La₂GaAl (R3m); optB86b-vdW+U; N(E) within ~0.2 eV of E_F: 0.702 states/eV per atom; ⟨v_F⟩: 3.481 10⁵ m/s